Computed values

Compound & Space group & System & Functional & Remark & Result & observed \\
\hline
Ti5NbC3N3 & P3m1 & neutral N vacancy (site 2 of 3), 48-atom cell & HISS & - & DOS within ~0.4 eV of E$_F$ 0.246 states/eV per atom & - \\
copper niobium oxide (Cu$_6$NbO$_8$) & Fm$\bar{3}$m & neutral copper monovacancy (VCu), 30-atom cell, chemical potentials of the pure elements & r2SCAN+D3(BJ) & doubtful: it includes the strain energy of another functional's geometry & formation enthalpy -0.1 eV & - \\
Co$_2$AgAl$_3$ intermetallic & P4/mmm & - & HSE & - & DOS within ~0.4 eV of E$_F$ 0.285 states/eV per atom & - \\
TaNbWMo intermetallic & F$\bar{4}$3m & neutral tantalum monovacancy (VTa), 32-atom cell, chemical potentials of the pure elements & MACE-MPA-0 (machine-learned potential) & - & formation enthalpy 4.6 eV & - \\
Ag2MnCr2S6 & C2/m & (010) surface, 5.1 Å film & HSE & doubtful & conduction band minimum below the vacuum level 4.6 eV & - \\
1T-PdSe$_2$ & - & neutral palladium monovacancy (VPd), supercell size: 27 atoms & r2SCAN+rVV10 & - & DOS within ~0.4 eV of E$_F$ 0.431 states/eV per atom & - \\
Pd$_5$AuCu$_2$ intermetallic & I4/mmm & substitutional silver on the copper site (AgCu), 1 out of 8 & GGA-PBEsol & - & DOS within ~0.4 eV of E$_F$ 0.892 states/eV per atom & - \\
SrRhGa intermetallic & P4/nmm & (1 0 0) surface plane, 4.4 Å slab & HSE & - & E$_{vac}$ − E$_F$ 3.0 eV & - \\
Rh$_3$In intermetallic & P6$_3$/mmc & - & SevenNet-0 (machine-learned potential) & - & average volume per atom 16 Å³ per atom & - \\
mercury zinc selenide (HgZnSe$_2$) & Cm & (0 1 0) surface plane, 4.1 Å slab & HSE & - & computed minimum direct band gap 2.461 eV & - \\
La4InTe3 & I4/mmm & (100) surface, 12.8 Å film & r²SCAN & - & ⟨d$_{NN}$⟩ 3.194 Å; distance between the top and bottom atomic planes of the slab 10.16 Å; shortest interatomic distance d$_{min}$ 3.101 Å & - \\
magnesium gold carbide (Mg$_{15}$AuC$_{24}$) & Cm & - & r²SCAN & - & highest spin moment of any atom 0.176 Bohr magnetons & - \\
silver palladium zinc silicide (Ag$_3$PdZn$_2$Si$_4$) & C2 & - & r²SCAN & doubtful: the cell and its end members may not have kept one structure & formation energy referenced to the C2/m phases of Pd$_2$ZnSi$_2$ and Ag$_2$ZnSi$_2$ -4.499 meV/atom & - \\
IrInO4 & I41md & neutral Ir vacancy, 24-atom cell, from the pure elements & r²SCAN & - & formation enthalpy 6.5 eV & - \\
Na$_5$HClF$_3$ & Cm & - & SevenNet-0+D3(BJ) (machine-learned potential) & - & transverse sound velocity v$_t$ of the polycrystalline aggregate 3.074 km s⁻¹; Θ$_D$ (elastic) 416.0 K & - \\
zirconium nitride (Zr$_2$N) & P$\bar{3}$m1 & neutral carbon interstitial (C$_\text{i}$), N-rich environment, 27 atoms per supercell & r²SCAN & - & formation enthalpy -2.2 eV & - \\
BaSr$_3$Pd intermetallic & I4mm & (1 0 0) surface plane, 12.1 Å slab & BLYP & - & E$_{vac}$ − E$_F$ 0.9 eV & - \\
Li$_2$SiO$_3$ & Cmc2$_1$ & - & SevenNet-l3i5 (machine-learned potential) & - & E$_{form}$ -2.5 eV/atom & formation enthalpy -1653 kJ/mol, or -2.855 eV/atom (orthorhombic) \\
La$_4$AgGa intermetallic & P4/mcc & substitutional calcium on the lanthanum site (CaLa), 1 out of 16 & r²SCAN & - & DOS within ~0.4 eV of E$_F$ 1.173 states/eV per atom & - \\
Co$_2$NiCu intermetallic & I$\bar{4}$m2 & (1 0 0) surface plane, 5.3 Å slab & HSE & doubtful & spin polarisation in the vicinity of the Fermi level 33.35 % & - \\
Fe$_5$Ga intermetallic & C2/m & (1 0 0) surface plane, 6.9 Å slab & r²SCAN & - & DOS within ~0.2 eV of E$_F$ 0.550 states/eV per atom; spin polarisation in the vicinity of the Fermi level -29.16 %; highest spin moment of any atom 2.993 Bohr magnetons & - \\
MgScCu$_2$ intermetallic & P6$_3$/mmc & (10$\bar{1}$0) surface plane, 11.4 Å slab & HSE & - & DOS within ~0.2 eV of E$_F$ 0.543 states/eV per atom & - \\
Ti4VIr3 & I4/mmm & - & PBEsol+DMFT & - & largest persistent d-electron local moment in the paramagnet 0.334 Bohr magnetons; largest instantaneous d-shell magnetic moment 1.865 Bohr magnetons; quasiparticle mass renormalisation 1.192 & - \\
cesium rubidium palladium selenide (CsRbPdSe$_2$) & Imm2 & (0 1 0) surface plane, 7.6 Å slab & HSE & - & computed minimum direct band gap 2.239 eV & - \\
TlPS$_3$ & Immm & neutral sulfur-on-phosphorus antisite (SP), supercell size: 40 atoms & GGA-PBEsol & - & computed max. energy gap near E$_F$ 0.753 eV; computed HOMO-LUMO energy gap ΔE$_{HL}$ 0.084 eV & - \\
Sc$_2$RuNi intermetallic & P4/mmm & (1 1 0) surface plane, 6.7 Å slab & HSE & doubtful: it includes the strain energy of another functional's geometry & γ$_{surf}$ 2.0 J/m² & - \\
Cs$_2$Cu$_2$SSe & Amm2 & - & r2SCAN+SOC & doubtful: it includes the strain energy of another functional's geometry & E$_{form}$ -0.9 eV/atom & - \\
FePt$_2$Ni intermetallic & I$\bar{4}$m2 & - & r²SCAN & - & computed bandgap 0.0 eV & - \\
La2CuAuIn6 & Amm2 & - & HSE & - & E$_{form}$ -0.5 eV/atom & - \\
Au2Cu2Sn & I4mm & Cd substituting for Au (10-fold site), 1 in 10 & HSE & - & DOS within ~0.4 eV of E$_F$ 0.244 states/eV per atom & - \\
vanadium gallium boride (V$_5$GaB$_2$) & I4/mcm & neutral boron monovacancy (v$_\text{B}$), supercell size: 32 atoms & r2SCAN+SOC & - & DOS within ~0.4 eV of E$_F$ 0.668 states/eV per atom & - \\
lithium yttrium arsenide (Li$_3$YAs$_2$) & - & (10$\bar{1}$0)-oriented slab, film thickness ~11 Å, plane indexed on the ordered lattice & HSEsol & - & computed minimum direct band gap 0.828 eV & - \\